Compound  Symmetry  Method  Result
Na$_{5}$CrCl$_{8}$  Cmmm, no. 65  r2SCAN+U+rVV10  electric field gradient V$_{zz}$ at Cr 1.32 ×10²¹ V/m²; EFG asymmetry parameter η at the Cr site 0.04; abs(C$_{Q}$) for Cr 4.79 MHz; highest ν$_{NQR}$(Cr) 2.40 MHz
Hf$_{4}$AlC$_{2}$Sb  P-6m2, no. 187  r²SCAN  electric field gradient V$_{zz}$ at Sb -19.6 ×10²¹ V/m²; EFG asymmetry parameter η at the Sb site 0.00; abs(C$_{Q}$) for Sb 257 MHz; highest ν$_{NQR}$(Sb) 77.1 MHz